When one added water molecule (whole or as two hydroxyls) in amorphous In-Ga-Zn oxide (In:Ga:Zn = 5:1:3) (at a site beside a void where it rests at charge 0 as two hydroxyls, with O bonded to Zn at 2.03 Å, In at 2.22 Å, In at 2.31 Å, and O bonded to In at 2.13 Å, In at 2.16 Å, In at 2.43 Å, Fermi level at the conduction band minimum, against water vapour) is calculated with HSE06 (relaxed in HSE06) (remark: a learned potential made the glass; not checked against measurements, and a related check on crystals missed; without dispersion; one site in one model), the formation energy at charge 0 is -1.27 eV.

We ran HSE on a Ge–O defect pair (Ge_Si–Oᵢ) in beta-trisilicon tetranitride (charge -1, spin 1/2, about C1 symmetry, nucleus: N with 3 Si at 1.74 to 1.75 Å, 2.54 Å from the atom with the most spin) (remark: this charge is never the stable one) and found that its net p-electron spin within the atom's projector augmented-wave sphere is 0.037 electrons.

When CH₃C(CH)N on Mo(110) is calculated with optB88-vdW//rev-vdW-DF2 (remark: the same calculation in rev-vdW-DF2 missed its lab check), the formation energy relative to CH₄(g), NH₃(g) and H₂(g) is 0.99 eV.

We ran B2GP-PLYP-D3(BJ)//ωB97X-D3(BJ) on the gas-phase dissociation HfH(NMe2)3 → HfH(NMe2)2 + NMe2 (remark: not checked against measurements) and found that its energy required to break the bond at T = 0 K is 4.39 eV.

When an interstitial O2 molecule in amorphous In-Zn oxide (In:Zn = 5:1) (mean over sites beside voids) is calculated with HSE06 (relaxed in HSE06) (remark: a learned potential made the glass; not checked against measurements, and a related check on crystals missed), the E_CBM - E(0/-2) is 0.18 eV, the E_CBM - E(0/-1) is 0.43 eV and the E_CBM - E(-1/-2) is -0.03 eV.

When a Zn atom (bonded to 4 O; to 5 O without the defect; 2.29 Å from the defect) at an O vacancy holding one H (charge -1; as H on metal; the missing O was bonded to 1 In, 1 Ga and 2 Zn; nearest metals In at 1.8 Å, Zn at 2.0 Å, Zn at 2.3 Å, Ga at 2.7 Å and Ga at 3.5 Å) in amorphous 2:1:1 indium-gallium-zinc oxide is calculated with LAK on r2SCAN geometries (remark: such values missed their lab check; a learned potential made the glass; it may ionize in a larger cell; metals trap two of the electrons, and in HSE06 such forms are almost never as stable as charge +1), the ⁶⁷Zn quadrupolar coupling constant C_Q is -22.9 MHz.

We ran scalar-relativistic PBE0 on the isolated neutral Kr–Hf diatomic system (lowest potential curve found, separated-atom asymptote set to zero) (remark: not checked against measurements) and found that its interaction energy ΔE_int at 0.35 Å is 8848.5 eV, its interaction energy ΔE_int at 0.4 Å is 6034.6 eV, its interaction energy ΔE_int at 0.45 Å is 4254.4 eV, its interaction energy ΔE_int at 0.5 Å is 3059.4 eV, its interaction energy ΔE_int at 0.6 Å is 1604.3 eV and its interaction energy ΔE_int at 0.7 Å is 897.1 eV.

We ran harmonic transition-state theory on optB88-vdW//rev-vdW-DF2 on MoH_ad → Mo_ad + H_ad on MoSi₂(10-11) (hexagonal, Si termination) (remark: the same calculation in rev-vdW-DF2 missed its lab check on barriers; the barrier may be too low, as DFT didn't follow the whole path) and found that its log10 k_fwd (s⁻¹) at 200 °C is 8.3, its log10 k_fwd (s⁻¹) at 300 °C is 9.1, its log10 k_fwd (s⁻¹) at 400 °C is 9.7 and its 300 °C reverse rate constant per site at unit coverages, log10(k/s⁻¹) is 7.0.

When O-deficient site (V_O) with 2 H added, close to the a-Al₂O₃/a-InGaZn₄O₇ interface (0.1 Å from interface 1 on the amorphous Al₂O₃ side) is calculated with TASK (remark: one site in one model; shallow levels aren't counted; the passivant doesn't stay bonded at the defect), the thermodynamically stable charge state with EF at the valence band maximum of amorphous InGaZn₄O₇ is 4 e and the charge state of lowest formation energy at the conduction band minimum of amorphous InGaZn₄O₇ is 2 e.

We ran r2SCAN + T-matrix and Boltzmann transport on Ba at the C position (BaC) in beta-carborundum (charge state +4, free-carrier scattering neglected, defect concentration 1 × 10²⁰ cm⁻³) (remark: this method missed its lab check on dopants that give free carriers; the defect's scattering is probably a little low) and found that its average rate of phonon scattering by defects at 2 THz from bond-stiffness changes alone is 0.48 ns⁻¹, its average rate of phonon scattering by defects at 3 THz from bond-stiffness changes alone is 3.5 ns⁻¹, its average rate of phonon scattering by defects at 4 THz from bond-stiffness changes alone is 32 ns⁻¹, its average rate of phonon scattering by defects at 6 THz from bond-stiffness changes alone is 90 ns⁻¹, its average rate of phonon scattering by defects at 8 THz from bond-stiffness changes alone is 170 ns⁻¹ and its average rate of phonon scattering by defects at 12 THz from bond-stiffness changes alone is 200 ns⁻¹.

We ran r²SCAN on a self-trapped-hole peroxide center with net charge +2 in amorphous In-Ga mixed oxide ([In]:[Ga] = 1:1) (in a few-Å radius around an O site at the VB edge (original nearest neighbors Ga 1.88 Å, In 2.06 Å, In 2.08 Å), EF at the CB edge, perfect film as reference) (remark: a learned potential made the glass; not checked against measurements, and a related check on crystals missed; one site in one model; the holes would rather be in the valence band) and found that its formation energy at charge +2 is 3.00 eV.

When polar orthorhombic Hf₀.₅Zr₀.₅O₂ (space group 29) with cation-site Ca at 3.12% and compensating O vacancies on 1.56% of the O sublattice ((001) thin film, in-plane biaxial strain +2%, one Zr₁₆Hf₁₅CaO₆₃ quasirandom supercell, homogeneous ferroelectric switching along the polar/spacer layer-exchange path) is calculated with r2SCAN+rVV10, the mean anion displacement relative to the cations is 0.496 Å and the average effective charge carried by an anion during switching is -1.88 e.